Calculated properties

compound	case	method	remark	electron work function [eV]	ΔWF vs. unmodified surface [eV]
initially bare Rh(111), after adsorbing 16.1 N per nm²	0.75 nm² cell	RPBE//r2SCAN+rVV10	a rebuilt layer, which a real surface needn't reach; r2SCAN+rVV10 missed its lab check on level shifts; r2SCAN+rVV10's magnetism here may be an artefact	5.42	0.43
initially bare Ir(111), after adsorbing 5.2 O per nm²	0.76 nm² cell	rev-vdW-DF2//r2SCAN+rVV10	r2SCAN+rVV10 missed its lab check on level shifts	6.08	0.31
ZrN (100) surface, bare before adsorption, with 9.5 × 10¹⁴ I atoms/cm² adsorbed	A = 0.84 nm² per surface cell	r2SCAN+rVV10	-	4.63	2.35